Calculated properties

ZrNi₂Ge₃ (space group I4/mmm, #139) / PET-OMat-S (machine-learned potential) / shear modulus (Hill average) 60.13 GPa / Young's modulus (Hill average) 156.2 GPa / elastic constant C11 204.4 GPa / elastic constant C12 67.93 GPa / elastic constant C13 99.42 GPa / elastic constant C33 235.0 GPa